compound	symmetry	case	functional	result
HfRhPtAl	I-4m2	-	PBEsol	density of states within about 0.4 eV of the Fermi energy 0.328 states/eV per atom
NbSi4C5	I-4m2	B substituting for C (site 2 of 3), 1 in 25	HSE06	density of states within about 0.4 eV of the Fermi energy 0.200 states/eV per atom
Ti2V8GeSi5	P1	neutral H in an interstitial position, periodic cell with 32 atoms	BEEF-vdW	density of states within about 0.4 eV of the Fermi energy 0.783 states/eV per atom
NbSe2	P63/mmc	Sc dopant on a Nb site (site 2 of 2), 1-in-12 replacement	r²SCAN+SOC	density of states within about 0.4 eV of the Fermi energy 0.568 states/eV per atom
Ge5Si2C9	Pm	-	vdW-DF	density of states within about 0.4 eV of the Fermi energy 0.168 states/eV per atom
Sc6As2PSb2Bi	C2/m	-	PBEsol	density of states within about 0.4 eV of the Fermi energy 0.284 states/eV per atom; ΔH_mix relative to Sc6As3Sb2Bi (C2/m) and Sc6P3Sb2Bi (C2/m) 0.896 meV/atom
Co2Pt2Ni5	C2/m	-	BLYP	density of states within about 0.4 eV of the Fermi energy 1.339 states/eV per atom; spin polarization around the Fermi energy -59.34 %; largest single-site spin moment (m_max) 1.773 μB
Ta3Ru4Al	R-3m	-	r²SCAN+rVV10	density of states within about 0.4 eV of the Fermi energy 0.741 states/eV per atom
ω-Ti	-	substitutional Si impurity (11-fold site), 1-in-36 replacement	PBEsol	density of states within about 0.4 eV of the Fermi energy 1.154 states/eV per atom
SnGeTe	P21/m	-	LDA	density of states within about 0.4 eV of the Fermi energy 0.277 states/eV per atom
Sc2Co3Si	P63/mmc	Ge substituting for Si, 1 in 6	PBEsol	density of states within about 0.4 eV of the Fermi energy 0.994 states/eV per atom
SrGaSi	P-6m2	-	PBEsol	density of states within about 0.4 eV of the Fermi energy 0.363 states/eV per atom
W8Cr	I4/mmm	neutral Cr-on-W antisite defect (14-fold site), periodic cell with 27 atoms	HISS	density of states within about 0.4 eV of the Fermi energy 0.321 states/eV per atom
SrPdP	I41md	Cl dopant on a P site, 1-in-10 replacement	AM05	density of states within about 0.4 eV of the Fermi energy 0.425 states/eV per atom
Ti4GeN3	P63/mmc	In dopant on a Ge site, 16.7% In doping	HSE06	density of states within about 0.4 eV of the Fermi energy 0.338 states/eV per atom
Pt13Ag3	P-6m2	neutral vacancy on the Ag sublattice (site 1 of 2), periodic cell with 48 atoms	mBEEF	density of states within about 0.4 eV of the Fermi energy 1.048 states/eV per atom
NbRuGe	P-6m2	neutral Ru-on-Ge antisite, 36-atom cell	PBEsol	density of states within about 0.4 eV of the Fermi energy 0.654 states/eV per atom
Ba6RhSb2	P31m	neutral Rh interstitial, 27-atom cell	SOGGA	density of states within about 0.4 eV of the Fermi energy 0.700 states/eV per atom
LaRh2Zn3	P6/mmm	-	PBEsol	density of states within about 0.4 eV of the Fermi energy 0.540 states/eV per atom
VCoNi3Si7	Amm2	Sb substituting for Si (site 3 of 5), 1 in 14	BLYP	density of states within about 0.4 eV of the Fermi energy 0.449 states/eV per atom
Zr4CuC2N	R-3m	-	LDA	density of states within about 0.4 eV of the Fermi energy 0.524 states/eV per atom
LaCo2BP	I4mm	neutral P-on-B antisite defect, periodic cell with 25 atoms	WC	density of states within about 0.4 eV of the Fermi energy 0.693 states/eV per atom
La2Rh3Zn	R-3m	neutral Zn-on-Rh antisite defect, periodic cell with 24 atoms	r2SCAN	density of states within about 0.4 eV of the Fermi energy 0.437 states/eV per atom
Nb5Te4	I4/m	-	HSEsol	density of states within about 0.4 eV of the Fermi energy 0.437 states/eV per atom
Ta2W3S8Se2	P1	-	rVV10	density of states within about 0.4 eV of the Fermi energy 0.276 states/eV per atom
Ti5Pt	P2/m	-	r²SCAN-L	density of states within about 0.4 eV of the Fermi energy 1.312 states/eV per atom
Hf3Cu4Si4	C2/m	-	LDA	density of states within about 0.4 eV of the Fermi energy 0.397 states/eV per atom
Pd5SnAs2	Immm	-	PBEsol	density of states within about 0.4 eV of the Fermi energy 0.506 states/eV per atom
Sr5Au4Ge	P4/mmm	Ba dopant on a Sr site (site 3 of 3), 1-in-20 replacement	HISS	density of states within about 0.4 eV of the Fermi energy 0.485 states/eV per atom
LaPd4Ag2	I4/mmm	neutral La vacancy, 28-atom cell	HSE06	density of states within about 0.4 eV of the Fermi energy 0.265 states/eV per atom
Hf3Zr3ZnBi2	P31m	neutral Hf-on-Bi antisite, 27-atom cell	PBEsol	density of states within about 0.4 eV of the Fermi energy 0.744 states/eV per atom
A15 Mo3Sn	-	Ta dopant on a Sn site, 1-in-8 replacement	r²SCAN+SOC	density of states within about 0.4 eV of the Fermi energy 0.582 states/eV per atom